PbCd3SSe3 [Pmm2], neutral Se-on-Pb antisite, 32-atom cell, from the pure elements
functional: DFT (r2SCAN)
E_form: 1.39 eV